{"compound": "Pb3S2Te(010) surface", "space_group": "C2/c", "system": "19.5 Å thick layer", "method": "DFT (PBEsol)", "calculated bandgap energy [eV]": 0.2}
{"compound": "SrPuO4", "space_group": "R-3m", "method": "DFT (PBEsol)", "largest atomic spin magnetic moment [μB]": 2.000}
{"compound": "MgPtSi", "space_group": "Pnma", "system": "Sb_{Si}, substituted fraction x = 1/16", "method": "vdW-DF-cx", "DOS near E_F (about ±0.4 eV) [states/eV per atom]": 0.302}
{"compound": "MgYSn2", "space_group": "I4/mmm", "system": "neutral V_{Mg}, 36-atom cell, chemical potentials of the pure elements", "method": "r2SCAN meta-GGA", "remark": "doubtful", "E_f [eV]": 0.3}
{"compound": "ScNi2P2(100) surface", "space_group": "I4/mmm", "system": "5.6 Å thick layer", "method": "vdW-DF", "DOS near E_F (about ±0.2 eV) [states/eV per atom]": 0.659}
{"compound": "V3Al", "space_group": "Pm-3n", "system": "Ir substituting for Al, 1 in 8", "method": "HSE06 hybrid DFT", "remark": "doubtful", "cell spin magnetic moment [μB]": 13}
{"compound": "BaMgCu2Si2", "space_group": "P-3m1", "system": "Zn_{Cu}, doped with 12.5% zinc", "method": "r2SCAN+SOC", "DOS near E_F (about ±0.4 eV) [states/eV per atom]": 0.402}
{"compound": "CoPt2Al4", "space_group": "R-3m", "system": "(0001) surface, 6.8 Å film", "method": "PBEsol+DMFT", "largest paramagnetic-state d-shell local moment at long times [μB]": 0.078, "largest instantaneous d-electron local moment [μB]": 1.363, "quasiparticle mass enhancement": 1.127}